DFT results

HSE06 predicts that an Al atom (bonded to 3 N at 1.90 to 1.99 Å and 1 Ga at 2.72 Å; 1.8 Å from the defect's centre; 3.7 Å into the Al0.25Ga0.75N from the interface at the Ga face (0001) of Al0.25Ga0.75N) at an N vacancy (charge -1; 4.0 Å into the Al0.25Ga0.75N from the interface at the Ga face (0001) of Al0.25Ga0.75N) in a stack of Al₂O₃-covered Al₀.₂₅Ga₀.₇₅N(0001) (remark: one small model of the interface; the glass has partly ordered) has a ground-state intrinsic atomic orbital (IAO) charge on the aluminum atom of 0.84 e.